DFT results

[PW91] TlPb [R-3m]: electronic density of states near the Fermi level (within about 0.4 eV) = 0.447 states/eV per atom
[PBE] Ca2NiH4 [Cmmm], lithium at the calcium position (Li_Ca), sublattice concentration 1/8: electronic density of states near the Fermi level (within about 0.4 eV) = 0.278 states/eV per atom
[LAK] CdPd11Au6In6Sn6 [P31m]: electronic density of states near the Fermi level (within about 0.4 eV) = 0.346 states/eV per atom
[PBE] TiMoN2 [P3m1], neutral N vacancy (site 1 of 4), 32-atom cell: electronic density of states near the Fermi level (within about 0.4 eV) = 0.491 states/eV per atom
[LDA] W2MoVS8 [Pmm2], neutral sulfur-on-tungsten antisite (S_W) (site 1 of 2), supercell of 24 atoms: electronic density of states near the Fermi level (within about 0.4 eV) = 0.388 states/eV per atom
[rSCAN] NbSn2S3Se3 [P3m1]: electronic density of states near the Fermi level (within about 0.4 eV) = 0.219 states/eV per atom
[PBE] Be10HfZr [P6/mmm]: electronic density of states near the Fermi level (within about 0.4 eV) = 0.237 states/eV per atom, GH = 117.9 GPa, Young's modulus (Voigt–Reuss–Hill average) = 271.0 GPa, single-crystal elastic constant C11 = 256.8 GPa, single-crystal elastic constant C12 = 83.26 GPa, single-crystal elastic constant C13 = 50.90 GPa
[r2SCAN] Sn2Si4C3Ge3 [Pmm2]: electronic density of states near the Fermi level (within about 0.4 eV) = 0.045 states/eV per atom
[optB88-vdW] ZrTiN2 [R-3m], neutral oxygen interstitial (O_i), supercell of 32 atoms: electronic density of states near the Fermi level (within about 0.4 eV) = 0.322 states/eV per atom
[PBE+D3(BJ)] Ti3Se2Te4 [P3m1], chlorine at the selenium position (Cl_Se) (site 1 of 2), sublattice concentration 1/8: electronic density of states near the Fermi level (within about 0.4 eV) = 0.502 states/eV per atom
[PBE] Ga6PAs3Sb2 [Cm]: electronic density of states near the Fermi level (within about 0.4 eV) = 0.319 states/eV per atom
[rev-vdW-DF2] C11b Hf2Cu, neutral hafnium-on-copper antisite (Hf_Cu), biaxial ε∥ = -0.8% on (001), 27 atoms/cell: electronic density of states near the Fermi level (within about 0.4 eV) = 0.775 states/eV per atom
[r2SCAN] Cu6Ir3Pt [P-6m2], Pb substituting for Pt, 25% Pb: electronic density of states near the Fermi level (within about 0.4 eV) = 0.735 states/eV per atom
[PBE] TaMo [Cmmm]: electronic density of states near the Fermi level (within about 0.4 eV) = 0.732 states/eV per atom
[PBEsol] Ti6BSi2 [P-62m]: electronic density of states near the Fermi level (within about 0.4 eV) = 0.702 states/eV per atom
[PBE] IrPtSi2 [Cm], neutral iridium vacancy (V_Ir) (site 3 of 3), supercell of 32 atoms: electronic density of states near the Fermi level (within about 0.4 eV) = 0.193 states/eV per atom
[PBE] SrAuSi3 [I4mm], neutral silicon vacancy (V_Si) (5-fold site), supercell of 25 atoms: electronic density of states near the Fermi level (within about 0.4 eV) = 0.281 states/eV per atom
[PBEsol] TaSi2C3 [P3m1]: electronic density of states near the Fermi level (within about 0.4 eV) = 0.211 states/eV per atom
[r2SCAN+SOC] ZrTiGe2Si2 [F222], neutral zirconium-on-germanium antisite (Zr_Ge), supercell of 36 atoms: electronic density of states near the Fermi level (within about 0.4 eV) = 0.396 states/eV per atom
[PBEsol] TiHfCN [R3m], neutral N vacancy, 28-atom cell: electronic density of states near the Fermi level (within about 0.4 eV) = 0.271 states/eV per atom
[PBEsol] RuRh [R-3m], neutral rhodium-on-ruthenium antisite (Rh_Ru), supercell of 32 atoms: electronic density of states near the Fermi level (within about 0.4 eV) = 1.081 states/eV per atom
[PBEsol] Zn3Ti2Ge3 [C2/m]: electronic density of states near the Fermi level (within about 0.4 eV) = 0.408 states/eV per atom
[r2SCAN+rVV10] W7Mo [P-4m2]: electronic density of states near the Fermi level (within about 0.4 eV) = 0.396 states/eV per atom
[r2SCAN] SnGe5 [Imm2], arsenic at the germanium position (As_Ge) (next to 2 Ge and 2 Sn), +1.6% (100) biaxial strain ({110} of the parent cubic lattice), 20% As-doped: electronic density of states near the Fermi level (within about 0.4 eV) = 0.382 states/eV per atom